Computed values

When the neutral V_P defect (next to 4 Ga) in AlGa7N6P2 (Pm) (32 atoms per supercell, pure elements as reference) is calculated with PBEsol, the formation enthalpy is 1.18 eV.
We ran r2SCAN on the Mg_Au defect in Au2Ti (I4/mmm) (1 out of 18) and found that its electronic density of states near the Fermi level (within about 0.4 eV) is 0.561 states/eV per atom, its spin polarisation of the electronic states near the Fermi level is 45.89 %, its net spin magnetization integrated over the cell is 5.607 Bohr magnetons and its maximum local spin moment is 0.607 Bohr magnetons.
When potassium manganese chloride (P4/mbm) is calculated with r2SCAN (remark: not the ground state), the lattice parameter a is 6.955 Å, the lattice constant c is 5.117 Å, the volumetric mass density is 2.688 g/cm³, the mean NN distance is 2.662 Å and the mean bond length at the K site for 8-fold coordination is 3.340 Å. Measurements on KMnCl3 (tetragonal perovskite) find a density of 2.67 g/cm³ (flotation in toluene).
We ran HISS on Zn substituting for Fe in FeGe2 (I4/mcm) (1 in 8) (remark: doubtful: the cell isn't fully relaxed) and found that its electronic density of states near the Fermi level (within about 0.4 eV) is 0.284 states/eV per atom, its spin polarisation of the electronic states near the Fermi level is 8.85 %, its net spin magnetization integrated over the cell is 17.13 Bohr magnetons and its maximum local spin moment is 3.137 Bohr magnetons.
We ran r2SCAN on TaAlTiNaO6 (R3) (remark: doubtful: it includes the strain energy of another functional's geometry) and found that its energy relative to the composition-weighted average of NaAl2TaO6 and NaTi2TaO6 in their R-3 forms is 3.790 meV atom⁻¹.
When vanadium incorporated on the Ti sublattice in TiHfSe3Te (P2_1/m) (1 out of 4) is calculated with r²SCAN+rVV10 (remark: doubtful: it includes the strain energy of another functional's geometry), the substitution energy is 1.55 eV.
When the (11-20) surface of TaGe2 (P6222) (4.1 Å film) is calculated with PBEsol, the surface energy σ is 1.61 J/m2.
When Sn2Ca4N (001) (I4_1/amd) (21.5 Å thick film) is calculated with TM, the electronic density of states near the Fermi level (within about 0.2 eV) is 0.574 states/eV per atom.